Simulation summary

Within HSE12, the (100) tetragonal LaRu2GeSi surface (I4mm, #107) (6.3 Å thick layer) is found to have a work function of 4.1 eV.

Within r2SCAN, the (100) monoclinic V5Mo7 surface (C2/m, #12) (12.9 Å thick layer) is found to have a work function of 4.6 eV.

the (110) cubic NbIrCuAl surface (F-43m, #216) (4.3 Å thick layer) was studied in N12-SX, where its work function equals 4.5 eV.

the (010) orthorhombic IrAl3 surface (Cmcm, #63) (9.5 Å thick layer) was studied in HSE06 (remark: doubtful), where its work function equals 4.6 eV.